| Formula | Space group | Theory | Result |
|---|---|---|---|
| CuSnAs | No. 156 | r²SCAN | electric field gradient Vzz at Cu 5.44 ×10²¹ V/m²; Cu-site field-gradient asymmetry parameter 0.00; unsigned quadrupole coupling constant (QCC) of Cu 29.0 MHz; highest zero-field quadrupole resonance frequency of the Cu nuclei 14.5 MHz; electric field gradient Vzz at Sn 3.25 ×10²¹ V/m²; Sn-site field-gradient asymmetry parameter 0.00 |
| Sr2CmOsO6 | No. 14 | r²SCAN | m*_DOS (electrons) 0.48 mₑ; conduction band effective density of states Nc at 300 K 8.4e+18 cm⁻³; spacing of the two lowest conduction bands in the spin channel of the CBM 0.00 eV; opposite-spin CB edge relative to the overall CB minimum 2.50 eV; hole effective mass 2.6 mₑ; density of states effective mass of holes 3.0 mₑ |
| K2EuNb5O15 | No. 55 | r²SCAN | NN Nb–O separation 1.89 Å; NN Eu–O separation 2.49 Å; NN K–O separation 2.82 Å |
| CaMoO3 | P-1 | r²SCAN+U | m*_DOS (electrons) 4.9 mₑ; conduction band effective density of states Nc at 300 K 2.7e+20 cm⁻³; spacing of the two lowest conduction bands in the spin channel of the CBM 0.05 eV; hole effective mass 4.8 mₑ; density of states effective mass of holes 8.4 mₑ; effective density of states in the valence band at 300 K 6.1e+20 cm⁻³ |